First-principles data

Formula; Symmetry; Theory; Result
Cu4MnMgSi2S8; Pm; PBEsol; "vL (polycrystal) 5.760 km/s; transverse acoustic velocity vT in polycrystalline form 2.794 km/s; Debye temperature from elastic constants 356.5 K"
K3Cl2Br; P-3m1; r2SCAN; ΔHf -2.17 eV per atom
CaTeF6; Fm-3m; WC; average volume per atom 20.5 A^3/atom
Bi2ZnSrCs2; P-4m2; PBEsol; lowest zone-center optical phonon frequency (negative if imaginary) 19.39 1/cm